r²SCAN run on Pt2CdSe3 in P-3m1 (remark: doubtful: it includes the strain energy of another functional's geometry) finished: E_form = -0.49 eV atom⁻¹
GGA-PBEsol run on indium aluminum oxide InAlO3 in R3c, No. 161 finished: E_form = -2.27 eV atom⁻¹
SevenNet-0 (machine-learned potential) run on Ti5SnC6 in C2/m finished: E_form = -0.53 eV atom⁻¹
MACE-MPA-0 (machine-learned potential) run on platinum zirconium titanium sulfide PtZrTiS6, sheet finished: E_form = -0.95 eV atom⁻¹
LDA run on copper cobalt aluminum oxide CuCo2AlO4 in C2/m, No. 12 finished: E_form = -1.29 eV atom⁻¹
GGA-PBE run on Ti5MnSn5 intermetallic in Immm, No. 71 finished: E_form = -0.23 eV atom⁻¹
rSCAN run on NbMo intermetallic in Pm-3m, No. 221 finished: E_form = -0.14 eV atom⁻¹
PET-OMat-S (machine-learned potential) run on Au4InAgSn6 intermetallic in P3m1, No. 156 finished: E_form = -0.11 eV atom⁻¹